Computed values

[r2SCAN meta-GGA] underdense amorphous InGaZnO4 of density 4.75 g/cm³, O atom (bonded to 3 Ga at 1.85 to 1.93 Å), defect-free, melt-quenched sample 2 (remark: such values missed their lab check; a learned potential made the glass): ¹⁷O QCC (C_Q) = 5.19 MHz, η (EFG) = 0.77